DFT results

Compound, Space group, Functional, Formation energy [eV per atom]
Sr2CaBiN, "P4/mmm, no. 123", r2SCAN+rVV10, -1.1